Simulation summary

GGA-PBEsol predicts that BaCdS2O8 [R-3] has a bulk modulus B0 of 55 GPa.
SevenNet-l3i5 (machine-learned potential) gives Y2CN2O2 [P63/mmc] a formation energy from the elements of -2.20 eV per atom.
LDA gives HfRuRhIn [F-43m] a calculated VBM–CBM gap of 0.00 eV.
GGA-PBEsol predicts that InGaS2 [C2] has a speed of sound (shear waves, polycrystal) of 1.452 km/s and a Debye temperature from elastic wave velocities of 160.3 K.
GGA-PBEsol gives LaNaSeTe [R-3m] a calculated minimum direct band gap of 2.400 eV.
LDA gives ZrRuRhGa [F-43m] a V/N of 14.8 Å³ per atom.
HSE12s gives Cs2LiAlCl6 [Fm-3m] (P = 1 GPa) a V/N of 24.8 Å³ per atom.
HSE predicts that CsBi2F7 [Cmmm] (under uniaxial strain of -0.75% in the [001] direction) has a distance from fluorine to the furthest atom in its first coordination sphere of 2.350 Å and a mean transverse strain ε_trans of 0.131 %.
HSE gives BaLaPd2Sb2 [P-3m1] a bulk modulus B0 of 67 GPa.
r2SCAN+rVV10 gives Rh2AgGe [P4/mmm] a formation energy from the elements of -0.09 eV per atom.
PBEsol+DMFT gives double perovskite barium manganese tungstate (remark: not the ground state) a largest screened d-shell local moment in the paramagnetic phase of 4.809 Bohr magnetons and a largest instantaneous d-shell magnetic moment of 4.828 Bohr magnetons.
HSE predicts that Ag2Cu3Ge [R-3m] has a calculated VBM–CBM gap of 0.00 eV.
GGA-PBEsol gives Rb2CaCd2Te4 [C2/m] a V/N of 35.0 Å³ per atom.
HSE gives In4AlPAs4 [Imm2] (P = 4.5 GPa) a V/N of 25.1 Å³ per atom.
LDA predicts that ScLiO2 [R-3m] has a reciprocal of the direction-averaged inverse hole effective mass of 1.121 m0.
LDA predicts that GaBAsSb [Pmm2] has a formation energy from the elements of 0.18 eV per atom.
WC gives Cu2ZnSnSe3Te [Cm] a N(E) within ~0.2 eV of EF of 0.090 states/eV per atom.
GGA-PBEsol predicts that MoFeCoSi [F-43m] has a V/N of 11.8 Å³ per atom.
WC predicts that CuInSn [P42/mmc] has a V/N of 21.5 Å³ per atom.
rSCAN gives Ba2B2S5 [P1] a calculated VBM–CBM gap of 3.03 eV.
PBEsol+D3 gives SrAsH [R3m] a V/N of 21.0 Å³ per atom.
HISS predicts that orthorhombic strontium zirconate [Pnma] (+2% (001) biaxial strain) has a calculated VBM–CBM gap of 5.96 eV.
HSE gives Y3CuPbS7 [P63] a calculated minimum direct band gap of 1.568 eV.
HSE gives NaLuRuH6 [F-43m] a calculated VBM–CBM gap of 4.05 eV.